Simulation summary

At the CCSD(T)//ωB97X-D3(BJ) level, gaseous TiCl(NMe2) (name: chloro(dimethylamido)titanium) (remark: not checked against measurements; spin-contaminated) shows a vertical electron affinity of 0.68 eV.

According to r2SCAN+rVV10//rev-vdW-DF2, Al(CH3)2Cl/Ni(111) (remark: the same calculation in rev-vdW-DF2 missed its lab check; a bond is so stretched that an adsorbate may be little more than its pieces; a pose with a barely broken bond is lower; some starts fell apart, so it may be short-lived) has an adsorption energy (negative if bound) of -1.85 eV and a formation energy (against Al(s), CH4(g), HCl(g) and H2(g)) of -1.62 eV.

According to optB88-vdW//rev-vdW-DF2, the reaction CHCHC* → CHCC* + H* on Al-terminated Al3Ta(110) (remark: the same calculation in rev-vdW-DF2 missed its lab check) has an activation barrier from the adsorbed reactant of 1.65 eV.

According to r2SCAN on r2SCAN+rVV10 geometries, the reaction Si-OH + H2 → Si-H + H2O of one molecule with one Si-OH bond in amorphous SiO2 with one OH group to six Si (modelled as Si36O75H6) (at one 1.62 Å bond picked for a low transition state, with the attacked Si bonded to 4 O, and the leaving O to 1 H and 1 Si at an angle of 118° to the bond) (remark: not checked against measurements; the glass is a bond-switching model) has an energy of the molecule beside the bond before it reacts (relative to the free gas and the empty glass) of 0.11 eV.

At the optB88-vdW//rev-vdW-DF2 level, the reaction Al(CH3)3Cl* → Al(CH3)3* + Cl* on Al-terminated RuAl(100) (remark: this method puts whole depositions too far uphill; an adsorbate has partly split) shows a reaction energy (each species adsorbed separately) of -0.11 eV.

At the r2SCAN+rVV10//rev-vdW-DF2 level, adsorbed Al(CH3) on the (0001) surface of ruthenium (1.02 nm² surface supercell) (remark: not checked against measurements; lies above a mixture of thinner and denser layers in rev-vdW-DF2) shows a mean formation energy per adsorbate (2.9 per nm², against Al(s), CH4(g) and H2(g)) of -1.23 eV and a mean formation energy per adsorbate (3.9 per nm², against Al(s), CH4(g) and H2(g)) of -1.31 eV.

According to r²SCAN, W at the coincidence interface of Ru(0001) with Ti(0001) (one solute atom per 1.01 nm², matched at 16:13 surface cells, rotated by 13.9°, Ti strained by 2.2% and 2.2%) (remark: this method missed its lab check; an idealized interface, with no sites tried inside the Ti; the conductor would break within itself first) has a Rice-Wang change in the work of separation per solute atom (negative if embrittling) (solute on the Ru fracture surface) of -0.35 eV and a change in the work of separation per area (solute on the Ru fracture surface) of -0.06 J/m².

At the r2SCAN+rVV10 level, the reaction OH* + BuPO3H2 → O2P(OH)Bu* + H2O (BuPO3H2 = butylphosphonic acid) on amorphous WO3 with 4.1 OH/nm² (model of the native oxide on W) (1.46 nm² surface unit cell) (remark: this method missed its lab check on barriers; from a constrained structure, not a true saddle; one patch of a glass that a learned potential made) shows an activation barrier (from the adsorbed state) of 1.06 eV and a transition-state energy (relative to the separated reactants) of -0.60 eV.

According to RPBE//r2SCAN+rVV10, the etch step *Ga + *OH + HF(g) → *Ga-F + H2O(g) (HF turning OH into H2O) on OH/H2O-terminated GaN(0001) (3:1 ratio, one ligand on every top Ga) (surface unit cell of 1.05 nm²) (remark: not checked against measurements; a higher saddle may lie on the way; the polar slab has an unscreened field; the saddle covers only a later part of the step; the surface is metastable, as it has a lower form) has an activation barrier (from the start of the path) of 0.55 eV, a transition-state energy (relative to the separated reactants) of 0.04 eV and an overall barrier (largest rise from any state to a later one, desorption included) of 0.55 eV.

According to r2SCAN+rVV10, Lu-doped zinc-blende Ga0.75Sc0.25N (8.33% of cations replaced) (fully relaxed, single Ga32Sc12Lu4N48 SQS) has a mean Bader charge of Ga of 1.62 e, a mean Bader charge of Sc of 1.88 e, a mean Bader charge of Lu of 1.92 e and a mean Bader charge of N of -1.71 e.

According to r2SCAN+rVV10, a full inhibitor layer of bis(dimethylamino)dimethylsilane (bound by SiMe2(NMe2)2 → SiC6H17N2* + ½ H2) on bare Mo(110) slab (1.54 nm² periodic slab, molecular surface concentration 2.0 nm⁻²) (remark: the full layer is bonded otherwise than a lone molecule) has a diameter of the widest opening once the most weakly held molecule is removed of 5.2 Å, a fraction of the surface covered by the molecules' van der Waals spheres of 0.94, a diameter of the widest opening of 1.3 Å and a mean height of the molecules' top atoms above the surface of 5.6 Å.

According to collision theory for hard spheres 5 Å across, the gas-phase insertion RhCl(CO)2 + SiCl2 → Rh(SiCl3)(CO)2 (remark: not checked against measurements; no saddle was found, and the real rate may be far lower; may be far slower at low pressure) has a log10 of an upper bound on the rate constant in cm³ molecule⁻¹ s⁻¹ (100 °C, high-pressure limit) of -9.6, a log10 of an upper bound on the rate constant in cm³ molecule⁻¹ s⁻¹ (200 °C, high-pressure limit) of -9.5, a log10 of an upper bound on the rate constant in cm³ molecule⁻¹ s⁻¹ (300 °C, high-pressure limit) of -9.5 and a log10 of an upper bound on the rate constant in cm³ molecule⁻¹ s⁻¹ (400 °C, high-pressure limit) of -9.4.

At the rev-vdW-DF2 level, the reaction MoBr* → Mo* + Br* on Si-terminated tetragonal MoSi2(112) precovered with 7.3 Si per nm² (1.24 nm² surface supercell) (remark: this method missed its lab check on clean surfaces' barriers; the search may have missed a lower arrangement of the layer; only an estimate, as no saddle converged) shows an activation barrier from the adsorbed reactant of 0.33 eV and an energy of the transition state less that on the clean surface, both relative to the gas of -0.58 eV.

According to r2SCAN-D4//ωB97X-D3(BJ), the gas-phase dissociative ionization e⁻ + Ni(PH3) → Ni + PH3⁺ + 2 e⁻ (remark: not checked against measurements; the double hybrid and the other functionals disagree; an electronic state is unsure) has a thermochemical threshold energy at 0 K of 10.87 eV.

According to HSE, C on O's site in MgO (space group Fm-3m) (charge +3, spin 1/2, about Cs symmetry, nucleus: O with 1 C at 1.43 Å and 5 Mg at 2.11 to 2.41 Å, 1.43 Å from the atom with the most spin, mean of 2 alike) (remark: this charge is never the stable one) has a net p spin on the atom (in its PAW sphere) of 0.071 electrons.

At the ωB97X-D3(BJ) level, gaseous BCl2(NH3) (name: amminedichloroboron) shows a B-Cl distance (center to ligand) of 1.808 Å, a B-N distance of 1.608 Å, a Cl-B-Cl angle of 118 degrees and a Cl-B-N angle of 107 degrees.